{"compound": "e + FeF(CO) → CO + FeF+ + 2e (dissociative ionization, gas phase)", "method": "CCSD(T)//ωB97X-D3(BJ)", "remark": "not checked against measurements", "thermodynamic threshold energy at 0 K [eV]": 9.46}
{"compound": "gas-phase dissociative electron attachment e⁻ + GaH2Ph → GaH2 + Ph⁻", "method": "CCSD(T)//ωB97X-D3(BJ)", "remark": "not checked against measurements", "thermodynamic threshold energy at 0 K [eV]": 2.67}
{"compound": "the gas-phase ion-pair formation e⁻ + Y(OH) → Y⁺ + OH⁻ + e⁻", "method": "PBE0-D3(BJ)//ωB97X-D3(BJ)", "remark": "not checked against measurements; a ground state's spin is unsure", "thermodynamic threshold energy at 0 K [eV]": 10.10}
{"compound": "gas-phase dissociative electron attachment e⁻ + InMeF2 → InMeF⁻ + F", "method": "PBE0-D3(BJ)//ωB97X-D3(BJ)", "remark": "not checked against measurements", "thermodynamic threshold energy at 0 K [eV]": 2.80}